Crystal, Symmetry, System, Functional, Remark, Result
RuTi, Pm-3m, "Nb on Ti's site, rich limits set by the pure elements or spontaneous vacancies, ignoring other compounds", optB86b-vdW on r2SCAN geometries, not checked against measurements, "defect formation energy of dissolved Nb, Ru-rich chemical potentials, bulk Nb reference -0.53 eV; defect formation energy of dissolved Nb, Ti-rich chemical potentials, bulk Nb reference 1.00 eV"
Si3H8* → SiH3SiH2* + SiH3* step on Si-terminated NiSi2(111) already holding 5.2 CH2CHCH2* per nm², -, in-plane cell area 1.15 nm², optB88-vdW//rev-vdW-DF2, "not checked against measurements; the surface itself rearranges; the layer rearranges into a higher form than its reference, and a lower one may exist; the layer has a lower arrangement that the search missed; the search may have missed a lower arrangement of the layer", reaction energy for separately adsorbed reactants and products 0.49 eV
HfSiO4, I41/amd, "Ge on Hf's site, net spin 1 μB at charge -1 and 0 μB at charge -2", HISS, one charge is never the lowest (negative U); such values missed their lab check, "lattice relaxation energy in charge state -1, starting from the relaxed structure of charge state -2 1.46 eV; Huang–Rhys factor in charge state -1, starting from the geometry of charge state -2 37; effective phonon energy at charge -1, -1/-2 configuration coordinate 34 meV; lattice relaxation energy in charge state -2, starting from the relaxed structure of charge state -1 1.74 eV; Huang–Rhys factor in charge state -2, starting from the geometry of charge state -1 55; effective phonon energy at charge -2, -1/-2 configuration coordinate 27 meV"
B migration toward the surface in the Si/Ti-terminated C54-TiSi2(131) slab, -, "axes a < b < c, 1.4 B atoms/nm², from its most stable site 2.15 to 4.3 Å deep to that up to 2.15 Å deep", r2SCAN+rVV10 on rescaled rev-vdW-DF2 geometries, not checked against measurements; the saddle leads to a state with a displaced host atom, overall activation energy (no ZPE) 0.59 eV
pristine Al(111), -, "Co atom (bonded to 4 C, and to 3 Al of the surface) of intact adsorbed CoCp(CO)2, adsorbed at an areal density of 0.91/nm²", r2SCAN on r2SCAN+rVV10 geometries, "partly dissociated, with a bond stretched by over 18%", "net Bader charge of the cobalt atom in the ground state -0.84 e; net Bader charge of the core-ionized cobalt atom, core-hole charge included -0.68 e; Bader electron gain ΔN of the adsorbate in response to core ionization (overestimates the transferred charge) 0.61"
isolated Zn adatom on Rh(110), -, -, DFT (PBEsol), the same calculation in r2SCAN+rVV10 missed its lab check on barriers, "E_a for hopping along the fast-diffusion direction 0.361 eV; surface migration energy by the hopping mechanism, second easiest direction 1.147 eV; energy barrier for the exchange mechanism with a surface atom 0.975 eV"
hydroxylated h-La2O3(0001) with 10.0 OH/nm², -, "reaction O-TaCl4* + H2O → O-TaCl3(OH)* + HCl (co-reactant's ligand exchange; following O-H* + TaCl5 → O-TaCl4* + HCl; the grafted Ta is bonded to two O of the surface; one surface proton has also moved), A = 1.20 nm² per surface cell", transition-state theory on ωB97M-V//r2SCAN+rVV10, r2SCAN+rVV10 missed its lab check on barriers; a lower path may exist; the products lie above the transition state; the saddle may be that of another motion, log10(k/s⁻¹) from the adsorbed state at 300 °C 8.2; log10(k/s⁻¹) from the adsorbed state at 400 °C 9.0
"oxygen vacancy with F added, close to the interface between Al2O3 and In-terminated InAs(001)", -, "0.4 Å into the amorphous Al2O3 from interface 1, the upper cation-terminated (001) face of InAs against Al2O3", DFT (r2SCAN), one site in one model; includes a wider rearrangement of the stack; not checked against measurements, "E_b(F) at constant q = +1 (vs. free F atom, E_b > 0 means bound) 6.30 eV"
amorphous phase of In-Ga-Zn-O with 10:1:1 cation stoichiometry, -, "O atom (bonded to 4 In at 2.13 to 2.45 Å), melt-quench model no. 6, without defects", HSE06 on r2SCAN geometries, such values missed their lab check; a learned potential made the glass, ¹⁷O quadrupole coupling constant (C_Q) 2.41 MHz
monoclinic ZrO2, P2_1/c, "N dopant on an O site neighboring a Ta dopant on a Zr site (N_O–Ta_Zr), charge -1, spin 1/2, on the O site with 4 Zr at a mean 2.21 Å, about C1 symmetry, nucleus: Zr with 6 O at 2.07 to 2.32 Å and 1 N at 2.19 Å, 3.26 Å from the atom with the most spin", DD-PBE0 on HSE06 geometries, hardly checked against measurements for such a metal; the isotropic part is numerically unsure by about 3 MHz; the isotropic part lacks core polarization, ⁹¹Zr isotropic hyperfine coupling constant 13.7 MHz
zincblende Si0.5Ge0.5, -, "Cr dopant on a Si site (Cr_Si), an ordered alloy, charge -1, spin 3/2, about C3v symmetry, nucleus: Si with 4 Ge at 2.40 Å, 7.85 Å from the atom with the most spin, mean of 6 alike", hybrid DFT (HSE06), may be spin-contaminated; the isotropic part lacks core polarization, ²⁹Si principal hyperfine coupling constant (smallest in magnitude) 1.42 MHz; intermediate-magnitude principal value of the ²⁹Si hyperfine tensor 1.43 MHz; largest-magnitude principal value of the ²⁹Si hyperfine tensor 2.53 MHz
beta-Ga2O3, C2/m, "In dopant on a Ga site neighboring an O vacancy defect (In_Ga–Vac_O), minimum-energy configuration at every charge state", hybrid DFT (HSE06), not checked against measurements, "relaxation volume of the defect with charge 0 3.6 Å³; slope of the defect formation energy versus biaxial strain in the (001) plane (tensile positive) for charge state 0 -10 meV/%; dE_f/dε (uniaxial stress ∥ [100], tensile ε > 0, q = 0) -45 meV/%"